| Formula | Space group | System | Method | Result |
|---|---|---|---|---|
| Cu | Fm-3m | cleavage through a sheet of Cd on Cu sites in the (111) plane, 4.52 Cd per nm² or 1 per 4 primitive cells of the plane, neutral cell, cut between atomic planes 2.06 Å apart, with Cd on the relaxed surface after cleaving | r2SCAN | Bader charge of Cd 0.22 e; shortest Cd-Cu distance 2.645 Å; height of Cd above the outermost host atom 0.78 Å |
| Ta | #229 | Cd replacing Ta at the coherent twin interface with (112) twin plane, after a lateral shift from the ideal structure | r2SCAN | Bader charge of Cd (on the site nearest the fault plane) -0.69 e; distance from Cd to its nearest atom (on the site nearest the fault plane) 2.902 Å; Bader charge of Cd (far from the fault) -0.72 e; distance from Cd to its nearest atom (far from the fault) 2.939 Å; relaxation volume (far from the fault) 1.6 Å³ |